Calculated properties

Zr₂AuN in P6₃/mmc, hexagonal / r2SCAN / ΔHf -1.20 eV/atom
W₃Ni₄Pt₂ in C2/m, monoclinic, metal: Li / r2SCAN / cathodic limit vs. Li 0.68 V / Li capacity of the first reduction step 46 mAh/g